DFT results

r²SCAN+rVV10 gives tin at the arsenic position in monoclinic As2Se3 (4e Wyckoff site, 3 Se neighbours, mean distance 2.42 Å) a nearest-neighbor Sn-Se distance (charge state +1) of 2.53 Å, a Sn dopant offset from the lattice site at q = +1 of 0.38 Å, a nearest-neighbor Sn-Se distance (charge state 0) of 2.62 Å, a Sn dopant offset from the lattice site at q = 0 of 0.11 Å, a nearest-neighbor Sn-Se distance (charge state -1) of 2.69 Å and a Sn dopant offset from the lattice site at q = -1 of 0.34 Å.